DFT results

rev-vdW-DF2 run on W3C2 (space group Cmcm) (remark: doubtful: it includes the strain energy of another functional's geometry) finished: E_f = 0.07 eV/atom
PBEsol+D3(BJ) run on MgAl2P2 (space group P6_3/mmc) finished: E_f = -0.42 eV/atom
DFT-PBEsol run on Cd2Zn4Se3S3 (space group P1) finished: E_f = -0.69 eV/atom
r2SCAN+D3(BJ) run on C7H6BrN3O4S2 (space group P1) finished: E_f = -0.35 eV/atom
DFT (r2SCAN) run on Sr4PdAg3 (space group R-3m) finished: E_f = -0.31 eV/atom
DFT-PBEsol run on CdZn3S3Se (space group P3m1) finished: E_f = -0.69 eV/atom
DFT (r2SCAN) run on Ga4N2PAs (space group P3m1), P3m1 ordering, 20% unlike pairs finished: E_f = -0.26 eV/atom
HSE06+D3(BJ) run on Ta2WS2Se4 (space group P3m1) (remark: doubtful: it includes the strain energy of another functional's geometry) finished: E_f = -0.87 eV/atom
r2SCAN+D3(BJ) run on C18H12N2O2 (space group P-1) finished: E_f = -0.15 eV/atom
DFT (LDA) run on SrNb2O6 (space group P-31m) (remark: doubtful: it includes the strain energy of another functional's geometry) finished: E_f = -3.19 eV/atom
hybrid DFT (HSE06) run on Fe2MnPd (space group Fm-3m) (remark: doubtful: the cells may be in different spin or electronic states, so their differences needn't come from the stated change) finished: E_f = 0.04 eV/atom
MACE-MPA-0 (machine-learned potential) run on RuAu6Al (space group P4/mmm) (remark: doubtful: it relaxed to a cell whose proportions differ from the given one's by over 8%) finished: E_f = 0.11 eV/atom
DFT-PBEsol run on MoInF6 (space group Fm-3m) finished: E_f = -2.30 eV/atom
BLYP run on In2O6BrCl (space group R3m) finished: E_f = -0.12 eV/atom
DFT-PBEsol run on MoAu3Te4 (space group P-43m) finished: E_f = 0.02 eV/atom
DFT (LDA) run on HfIn2F8 (space group C2/m) finished: E_f = -3.19 eV/atom